Computed values

DFT-r2SCAN gives Cs$_{3}$K$_{3}$Te$_{2}$SSe$_{3}$ (R3) a polycrystalline transverse sound velocity of 1.406 km s⁻¹ and a Debye temperature from elastic constants of 133.6 K.